Calculated properties

Task: estimate the r2SCAN meta-GGA result for S at the (11-23)[1-100] symmetric tilt grain boundary in hcp Ru (1.21 solute atoms per nm²) (remark: this method missed its lab check).
Answer: ΔE_seg of the lowest-energy segregation site vs. the most stable bulk Ru site (negative = favourable) -2.15 eV